We ran r2SCAN+rVV10 on the etch reaction ScF3(s) + 2 CH3SH(g) → ScF(SCH3)2(g) + 2 HF(g) of ScF3(s) (space group Pm-3m) and found that its overall reaction energy per atom removed is 5.59 eV.
When the reaction Mn* + 2 Cl* + HCOOH(g) → Mn vacancy + MnCl(HCOO)(g) + HCl(g) at a top Mn atom (originally bonded to 5 Cl) on MnCl2 (10-14) surface (1.58 nm^2 surface supercell) is calculated with RPBE//r2SCAN+rVV10 (remark: r2SCAN+rVV10 missed its lab check on which materials etch), the overall reaction energy per atom removed is 1.41 eV.
When the reaction Zr* + 4 F* + 2 HBr(g) → Zr vacancy + ZrF2Br2(g) + 2 HF(g) at a top Zr atom (originally bonded to 6 F; already out on the surface, 6.4 Å from its lattice site) on fluorinated monoclinic ZrO2(-111), with 18.0 F per nm² (in a rebuilt form of the surface, 1.33 nm² cell) is calculated with r2SCAN+rVV10 (remark: this method missed its lab check on which materials etch; the surface has many rebuilt forms, and lower ones may exist; the surface is metastable, as it has a lower form), the overall reaction energy per atom removed is 2.89 eV.
We ran rev-vdW-DF2//r2SCAN+rVV10 on the etch reaction SrF2(s) + TMEDA(g) → SrF2(TMEDA)(g) (TMEDA = tetramethylethylenediamine) of SrF2(s) (space group Fm-3m) (remark: only r2SCAN+rVV10 has a lab check's verdict) and found that its overall reaction energy per atom removed is 2.80 eV.
When the reaction Ga* + 3 F* + 3 Si(CH3)3(OCH3)(g) → Ga vacancy + Ga(OCH3)3(g) + 3 SiF(CH3)3(g) at a top Ga atom (originally bonded to 6 F) on six-coordinated surface site of GaF3(01-12) (2.01 nm^2 surface supercell) is calculated with RPBE//r2SCAN+rVV10 (remark: r2SCAN+rVV10 missed its lab check on which materials etch), the overall reaction energy per atom removed is 1.19 eV.
We ran rev-vdW-DF2//r2SCAN+rVV10 on the etch reaction AlF3(s) + Hdmae(g) → AlF2(dmae)(g) + HF(g) (dmae = 2-dimethylaminoethoxide) of AlF3(s) (space group R-3c) (remark: only r2SCAN+rVV10 has a lab check's verdict) and found that its overall reaction energy per atom removed is 2.05 eV.
We ran ωB97M-V//r2SCAN+rVV10 on the etch reaction MgF2(s) + 2 C2H6(g) → Mg(C2H5)2(g) + 2 HF(g) of bulk MgF2 (space group P42/mnm) (remark: only r2SCAN+rVV10 has a lab check's verdict) and found that its overall reaction energy per atom removed is 8.65 eV.
We ran rev-vdW-DF2//r2SCAN+rVV10 on the etch reaction ZnF2(s) + 2 N2H4(g) → ZnF2(N2H4)2(g) of bulk ZnF2 (space group P42/mnm) (remark: only r2SCAN+rVV10 has a lab check's verdict) and found that its overall reaction energy per atom removed is 0.26 eV.